DFT results

| crystal | symmetry | case | functional | remark | axial ⁹¹Zr hyperfine coupling b (A∥ = a + 2b) [MHz] |
|---|---|---|---|---|---|
| ordered Hf$_{0.5}$Zr$_{0.5}$O$_{2}$ | Pc | substitutional carbon impurity at the oxygen site paired with a substitutional titanium impurity at the hafnium site, polar orthorhombic phase, Hf and Zr in alternate (001) planes, charge -1, spin 1/2, on the O site with 2 Hf and 1 Zr at a mean 2.11 Å, about C1 symmetry, nucleus: Zr with 6 O at 2.03 to 2.32 Å and 1 C at 2.27 Å, 2.27 Å from the atom with the most spin | r2SCAN on HSE06 geometries | hardly checked against measurements for such a metal; this charge is never the stable one; the isotropic part lacks core polarization; in a test radical the isotropic part was over 25% off the all-electron value | -1.85 |
| monoclinic ZrO$_{2}$ | - | substitutional germanium impurity at the zirconium site paired with a substitutional silicon impurity at the zirconium site, charge -1, spin 1/2, about C1 symmetry, nucleus: Zr with 7 O at 2.05 to 2.27 Å, 3.64 Å from the atom with the most spin | DD-PBE0 on HSE06 geometries | this charge is never the stable one; the isotropic part lacks core polarization | -1.20 |
| monoclinic HfO2 | P21/c | Zr on Hf's site next to interstitial N, charge +2, spin 1/2, about C1 symmetry, nucleus: Zr with 7 O at 2.07 to 2.29 Å and 1 N at 2.40 Å, part of the defect, 2.4 Å from the atom with the most spin | DD-PBE0 on HSE06 geometries | the isotropic part lacks core polarization | 0.54 |
| α-Al$_{2}$O$_{3}$ | - | substitutional calcium impurity at the aluminum site paired with a substitutional zirconium impurity at the aluminum site, charge +2, spin 1, about C1 symmetry, nucleus: Zr with 6 O at 2.00 to 2.10 Å, part of the defect, 5.35 Å from the atom with the most spin | PBEsol on HSE06 geometries | the isotropic part lacks core polarization | -0.06 |
| wurtzite AlN | - | substitutional sulfur impurity at the nitrogen site paired with a substitutional zirconium impurity at the aluminum site, charge 0, spin 1, about C3v symmetry, nucleus: Zr with 4 N at 2.12 to 2.46 Å and 1 S at 2.43 Å, part of the defect and with the most spin | PBEsol on HSE06 geometries | hardly checked against measurements for such a metal; the orbital term is left out, and may be large; the isotropic part lacks core polarization | -7.24 |